With r2SCAN meta-GGA, we obtain for the YbHgSn(11-20) surface (P63mc) (4.8 Å film) (remark: doubtful: the cells may differ in a second way, such as a distortion that only some of them made, so their differences needn't come from the stated change) an E_vac − EF of 4.10 eV.
Calculations on the Au5Cu4Ge(110) surface (P4/mmm) (4.4 Å film) with DFT (PBEsol) yield an E_vac − EF of 5.04 eV.
Calculations on the Y4NbN5(110) surface (I4) (15.8 Å film) with MS-PBEl yield an E_vac − EF of 2.25 eV.
With HISS, we obtain for a film, in (100) orientation, of CaPd4In2 (about 8 Å thick (on the ordered crystal's own axes), with Pb for the outermost In) an E_vac − EF of 4.20 eV.